Computed values

Compound & Space group & Case & Theory & Remark & Result \\
\hline
rutile MoO2 & P42/mnm & neutral O interstitial, 24-atom cell & DFT (PBE) & doubtful & electronic DOS in a window of about ±0.4 eV centered on the Fermi energy 0.525 states/eV per atom; spin polarization P close to the Fermi level 5.36 %; total spin magnetic moment of the cell 0.990 Bohr magnetons; largest local spin magnetic moment μ$_{spin}$ 0.635 Bohr magnetons \\
TaWSSe3 & P3m1 & - & r2SCAN+D3(BJ) & doubtful & electronic DOS in a window of about ±0.4 eV centered on the Fermi energy 0.358 states/eV per atom \\
pyrite CuS$_2$ & - & - & r2SCAN+rVV10 & - & electronic DOS in a window of about ±0.4 eV centered on the Fermi energy 0.464 states/eV per atom \\
Pd & - & Ga$_\text{Pd}$, 1 in 27 & WC & doubtful & electronic DOS in a window of about ±0.4 eV centered on the Fermi energy 1.429 states/eV per atom \\
NiCu$_2$Li & P4/mmm, No. 123 & - & r2SCAN+rVV10 & - & electronic DOS in a window of about ±0.4 eV centered on the Fermi energy 0.455 states/eV per atom \\
RuO$_2$ & P4$_2$/mnm, No. 136 & neutral H$_\text{i}$, 24-atom cell & DFT (PBEsol) & - & electronic DOS in a window of about ±0.4 eV centered on the Fermi energy 0.599 states/eV per atom \\
In$_2$SbBi & P4mm, No. 99 & - & PBE+D3(BJ) & - & electronic DOS in a window of about ±0.4 eV centered on the Fermi energy 0.301 states/eV per atom \\
Ta2NbWC4 & P3m1 & - & SCAN & - & electronic DOS in a window of about ±0.4 eV centered on the Fermi energy 0.241 states/eV per atom \\